Tl4CuTe3 (I4/mcm): calculated and measured properties

Formation energy: calculated: r2SCAN+rVV10 -0.094 eV/atom | measured: -203.8 kJ/mol, or -0.264 eV/atom (formation enthalpy, 298 K, EMF)